In the lab, Cu2Te (phase not stated) shows a formation enthalpy of -10 kcal/mol (298 K). With HSE06, we obtain for Cu₂Te (P3̄m1, trigonal) an E_f of -0.2 eV/atom. Calculations on Pr₁₂MgNi₆ (Im3̄, cubic) with r2SCAN yield an E_f of -0.2 eV/atom. Calculations on BaBS₃ (P2₁/c, monoclinic) with r2SCAN yield an E_f of -1.3 eV/atom. With r2SCAN+rVV10, we obtain for Y₂TeSe₂ (Immm, orthorhombic) an E_f of -2.0 eV/atom. Calculations on Zr₄CN (Imma, orthorhombic) with r2SCAN yield an E_f of -1.0 eV/atom. Calculations on CaAu (Cmcm, orthorhombic) with r2SCAN+rVV10 yield an E_f of -0.8 eV/atom. Calculations on La₃Ni₄ (Cmcm, orthorhombic) with r2SCAN+rVV10 yield an E_f of -0.3 eV/atom. When Mn2SiO4 (Pnma) is measured, the formation enthalpy is -413.5 kcal/mol (tephroite, 298 K). Calculations on Mn₂SiO₄ (Pnma, orthorhombic) with r2SCAN yield an E_f of -2.4 eV/atom. With r2SCAN+rVV10, we obtain for Li₂CuSb (F4̄3m, cubic) an E_f of -0.5 eV/atom. With r2SCAN, we obtain for LiFeSi (P2₁/m, monoclinic) an E_f of -0.1 eV/atom. With r2SCAN+U, we obtain for In₂MoO₆ (P4₂/mnm, tetragonal) an E_f of -1.9 eV/atom. Calculations on Na₂UTeO₇ (Ama2, orthorhombic) with r2SCAN yield an E_f of -2.2 eV/atom. With HSE06, we obtain for sulvanite-type Cu3NbS4 (P-43m) an E_f of -0.7 eV/atom. With r2SCAN, we obtain for HfTa₂P (Cmcm, orthorhombic) an E_f of -0.8 eV/atom. Calculations on ScNbSb (I4/mmm, tetragonal) with r2SCAN yield an E_f of -0.7 eV/atom. With r2SCAN+U+rVV10, we obtain for Ni2(TeO3)Cl2 (P21/m) an E_f of -1.1 eV/atom. With r2SCAN, we obtain for Hf₂TiO₆ (C2/c, monoclinic) an E_f of -3.6 eV/atom. With HSEsol, we obtain for Mg₃CdTe₄ (P4̄3m, cubic) an E_f of -0.9 eV/atom. Calculations on SrPdCu (Pnma, orthorhombic) with r2SCAN yield an E_f of -0.3 eV/atom. With r2SCAN, we obtain for Nb₃Pd (Pm3̄n, cubic) an E_f of -0.2 eV/atom. Calculations on SrCa₃Sn₄O₁₂ (Pm, monoclinic) with r2SCAN+rVV10 yield an E_f of -2.6 eV/atom. With r2SCAN, we obtain for MnFeAs (P6̄2m, hexagonal) an E_f of -0.2 eV/atom. Calculations on Y3Ni6Zn2 (Im-3m) with r2SCAN yield an E_f of -0.4 eV/atom. Measurements on SnO2 (tetragonal, P42/mnm) find a formation enthalpy of -580.7 kJ/mol (298 K). Calculations on SnO₂ (Fdd2, orthorhombic) with r2SCAN+rVV10 yield an E_f of -1.4 eV/atom. Calculations on Zn₂AlO₂N (Cmc2₁, orthorhombic) with r2SCAN yield an E_f of -1.7 eV/atom. Calculations on PrRuAl₄ (Pmma, orthorhombic) with r2SCAN yield an E_f of -0.6 eV/atom. With r2SCAN+rVV10, we obtain for Ca₂CdSe₃ (Cc, monoclinic) an E_f of -1.5 eV/atom. With rev-vdW-DF2, we obtain for GaAlN2 (P3m1) an E_f of -1.1 eV/atom. Calculations on LaCuOTe (P4/nmm, tetragonal) with r2SCAN+rVV10 yield an E_f of -2.1 eV/atom. With r2SCAN+rVV10, we obtain for LaP₃O₉ (C222₁, orthorhombic) an E_f of -2.8 eV/atom. Calculations on Y₃Te₃S (I4₁32, cubic) with r2SCAN yield an E_f of -1.8 eV/atom. With r2SCAN0, we obtain for TlBH₄ (P4₂/nmc, tetragonal) an E_f of -0.1 eV/atom.